Simulation summary

r2SCAN with HSE06 band edges predicts that hydrogen in an interstitial position in Ag₂O₃ (space group Fdd2) (μi fixed by the host's decomposition phases) has an energy of formation for net charge +1 with the electron chemical potential at the VBM of -1.21 eV and an energy of formation for net charge 0 with the electron chemical potential at the VBM of 0.47 eV.

r2SCAN+U predicts that a neutral missing barium atom in BaYMn₂O₅ (space group P4/nmm) (Ba-rich regime) has an energy of formation of 5.3 eV.

r2SCAN+U gives the (110) surface of CoGeO₃ (space group C2/c) (top layer O, then Co, from the bulk band edges) a conduction band minimum below the vacuum level of 4.5 eV.

r2SCAN+rVV10 gives Ba₆PtAs₂ (space group C2/m) a calculated monolayer bandgap Eg of 0.00 eV.

r2SCAN meta-GGA gives the (100) surface of NaAuO2 (space group Cmcm) (ending in NaAuO2 over NaAuO2) a Na surface-atom displacement along the outward normal, referenced to the slab center of -0.20 Å, an O surface-atom displacement along the outward normal, referenced to the slab center of -0.07 Å and an Au surface-atom displacement along the outward normal, referenced to the slab center of -0.05 Å.

r2SCAN with HSE06 band edges gives a missing oxygen atom in Sr₂Ge₃O₈ (space group C2/m) (8j, frac. coords. 0.09 0.22 0.88) (remark: further charges may be stable) a charge-state transition level (+2/0) referenced to the VBM of 2.76 eV and a charge-state transition level (+2/0) under the CBM of 1.91 eV.

r2SCAN+rVV10 gives the (001) surface of AuCrTe₄ (space group P2/m) (top layer a half layer of Te, then a half layer of Au, a half layer of Te and Te) an E_vac − EF of 5.5 eV.

r2SCAN meta-GGA gives the (103) surface of YNi2P2 (space group I4/mmm) (ending in Ni over P) a Ni surface-atom displacement along the outward normal, referenced to the slab center of -0.36 Å.

r2SCAN with HSE06 band edges predicts that a silicon interstitial in SiC (space group P3m1) (growth conditions most conducive to defect formation) (remark: further charges may be stable) has an energy of formation for net charge +4 with the electron chemical potential at the VBM of 2.83 eV, an energy of formation for net charge +3 with the electron chemical potential at the VBM of 4.19 eV, an energy of formation for net charge +2 with the electron chemical potential at the VBM of 4.94 eV, an energy of formation for net charge +1 with the electron chemical potential at the VBM of 7.38 eV and an energy of formation for net charge 0 with the electron chemical potential at the VBM of 9.91 eV.

r2SCAN meta-GGA gives the (10-10) surface of La6MnSn2S14 (space group P3) (ending in S over S, La, SnS, S, La and S, from the bulk band edges) an ionization potential of 5.5 eV.

r2SCAN meta-GGA gives the (100) surface of ScRhZn4 (space group F-43m) (ending in half a plane of Rh over 2 Zn, from the bulk band edges) an ionization potential of 4.3 eV.

r2SCAN meta-GGA gives the (010) surface of CsSO₃F (space group P2₁/c) (top layer OF, then Cs, from the bulk band edges) a conduction band minimum below the vacuum level of 1.1 eV.

r2SCAN+rVV10 with HSE06 band edges predicts that an oxygen atom occupying a fluorine lattice site in CaSn₂F₆ (space group P-1) (Wyckoff position 2i (0.41, 0.94, 0.11)) has a ZPL of the conduction-band-to-defect transition (initial charge state 0) of 3.24 eV, an E_rel (e⁻ capture at q = 0) of 1.32 eV, a mean phonon energy Eph for capture of an electron by the 0 charge state of 47 meV, a lower bound on the electron–phonon coupling strength (Huang–Rhys S) for electron capture at defect charge 0 of 28.0, a configuration-coordinate crossing-point barrier for electron capture by the 0 charge state of 0.70 eV and an emission maximum assuming radiative electron capture by a center of charge 0 of 1.92 eV.

HSE06 hybrid DFT predicts that the (111) surface of Cu2CdGeSe2S2 (space group Fmm2) (ending in half a plane of Cd over Se, from the bulk band edges) has a conduction band minimum below the vacuum level of 4.0 eV.

r2SCAN meta-GGA gives the (100) surface of YbAg (space group Pm-3m) (ending in half a plane of Ag over Yb) an E_vac − EF of 3.7 eV.

r2SCAN meta-GGA gives a neutral Zn vacancy in MgZnSi2As4 (space group I-4) (Zn-rich) an energy of formation of 2.8 eV.

HSE06 hybrid DFT predicts that the (311) surface of V₂O₅ (space group C2/m) (top layer a half layer of O, then V, a half layer of O and O, from the bulk band edges) has a conduction band minimum below the vacuum level of 6.2 eV. In the lab, V2O5 (Pmmn) shows an electron affinity of 6.46 eV.

r2SCAN meta-GGA gives the (010) surface of K₂SrIn₇ (space group Cmcm) (top layer K₂Sr, then 2 In) a Sr surface-atom displacement along the outward normal, referenced to the slab center of -0.17 Å and a K surface-atom displacement along the outward normal, referenced to the slab center of 0.29 Å.

r2SCAN with HSE06 band edges predicts that Ag vacancy in AgMgVO4 (space group Pnma) (remark: further charges may be stable) has a charge-state transition level (0/-1) referenced to the VBM of 0.64 eV and a charge-state transition level (0/-1) under the CBM of 3.17 eV.

r2SCAN+rVV10 gives the (001) surface of MgAl₂Te₄ (space group I-4) (top layer a half layer of Al, then 2 Te, from the bulk band edges) a conduction band minimum below the vacuum level of 4.1 eV.

r2SCAN meta-GGA predicts that Ba2Nd2Co4O11 (space group Pmmm) has a net magnetisation without the 4f contribution of 0.00 μB per formula unit.

HSE06 hybrid DFT gives the (001) surface of BaFe₂(PO₄)₂ (space group P1) (top layer a half layer of Ba, then O, P and 2 O, from the bulk band edges) a conduction band minimum below the vacuum level of 0.3 eV.

r2SCAN meta-GGA predicts that the (100) surface of pyrite-type GeN₂ (top layer N, then Ge) has a position of filled surface states above the valence band edge of 0.46 eV, a depth of empty surface states below the conduction band minimum of 0.90 eV and a mean in-plane tensile surface stress of 3.4 N/m.

r2SCAN meta-GGA gives the (10-1) surface of Zr5TaN6 (space group C2/m) (ending in Zr5TaN6 over Zr5TaN6) a mean in-plane tensile surface stress of 4.4 N/m.